DFT results

compound, space group, functional, result
CrB-type ZrAl(111) surface, -, DFT (r2SCAN), E_surf 1.7 J/m^2
Tl2ZrTe3, C2/m, r²SCAN+rVV10, density 7.45 g/cm^3; signed distance to the hull of all other phases (positive above) -1 meV atom⁻¹; cohesive energy per atom 3.74 eV per atom